compound; system; method; remark; local magnetic moment on the Zn atom from Hirshfeld partitioning [Bohr magnetons]; total magnetization [Bohr magnetons]
one Zn atom on free-standing monolayer 1T-HfS2 with two S vacancies, one in each face and as close as they can be; at its deepest site; r2SCAN+rVV10; the spin state depends on the k-mesh; 0.13; 0.0